DFT-PBE gives ordered Sc₀.₂₅Ga₀.₂₅Al₀.₅N in P4/mmm a hole mass (harmonic mean over directions) of 0.330 m_e.
DFT-PBEsol predicts that BiSnFeSr in I4/mmm has a density of 7.419 g/cm³, a mean distance to the nearest neighbour of 2.922 Å, a lattice constant a of 4.320 Å, a lattice constant c of 22.61 Å and a mean distance from the Sn site to its 4 nearest neighbours of 3.055 Å.
DFT-PBE predicts that TiSiO₄ in C2 (+1.5% biaxial strain in the (001) plane, other dimensions held) has an energy relative to the unstrained cell of 6.487 meV/atom and a mean in-plane stress, positive in tension of 3.508 GPa.
DFT-PBEsol predicts that ordered PdTe₀.₅Se₁.₅ in P2₁ (+0.8% biaxial strain in the (010) plane) has a longest distance from Se to its first shell of neighbours of 2.664 Å and a strain normal to the (010) plane of -0.890 %.
revPBE gives ordered TiGaSn₀.₅Ge₀.₅ in P4mm (-3.6% biaxial strain in the (001) plane) a density of states within about 0.2 eV of the Fermi level of 0.511 states/eV per atom.
DFT-PBE predicts that Sn₃Ga in Fm-3m (at 1.5 GPa) has a lattice constant a of 7.406 Å, a density of 6.964 g/cm³, a mean distance to the nearest neighbour of 3.207 Å, a shortest distance from Sn to its first shell of neighbours of 3.207 Å, a longest distance from Sn to its first shell of neighbours of 3.207 Å and a change in volume of -3.112 %.
DFT-HSE06 gives zinc-blende InP a calculated band gap of 1.07 eV. Measurements on it find a band gap of 1.35 eV (sphalerite, at Γ).
DFT-PBE predicts that MoZnSr₂O₆ in Fm-3m (at 5 GPa) has a lattice constant a of 7.927 Å, a density of 5.768 g/cm³, a mean distance to the nearest neighbour of 2.104 Å, a shortest distance from Mo to its first shell of neighbours of 1.911 Å, a longest distance from Mo to its first shell of neighbours of 1.911 Å and a change in volume of -3.373 %.
revPBE+D3(BJ)-ATM predicts that ScPO4 in I-4 (remark: without LO-TO splitting) has a highest zone-center phonon frequency of 1005 cm-1.
CHGNet 0.3.0 (machine-learned potential) gives GeSiO4 in P21 (at 2 GPa) a volume of 14.8 Å³/atom.
DFT (LDA) gives SnZr₅N₆ in C2/m (on the lattice of Ti5SnN6) a density of states within about 0.4 eV of the Fermi level of 0.251 states/eV per atom.
DFT-PBEsol gives Al4P3As in R3m (+1% uniaxial strain along [11-20], other dimensions held) a hole mass (harmonic mean over directions) of 0.369 m_e, an energy relative to the unstrained cell of 0.929 meV/atom and a uniaxial stress, positive in tension of 1.476 GPa.